First-principles data

With r²SCAN, we obtain for the (11-20) surface of MgScAlO4 (R3m) (ending in MgScAlO4 over MgScAlO4, from the bulk band edges) an electron affinity χ of 0.8 eV.

With HSE, we obtain for the (01-18) surface of CdZnTe2 (R3m) (ending in CdZnTe over Te, from the bulk band edges) an electron affinity χ of 3.8 eV.

With r²SCAN+rVV10, we obtain for tetragonal Pb9O4Br10(001) surface (P4/n, No. 85) (terminated by a half layer of Br, with 5 Br beneath, from the bulk band edges) an electron affinity χ of 3.7 eV.

With r²SCAN, we obtain for tetragonal Ba3Er2O5Cl2(001) surface (I4/mmm, No. 139) (Cl-terminated, with Ba beneath, from the bulk band edges) (remark: 4f levels left out) an electron affinity χ of 1.5 eV.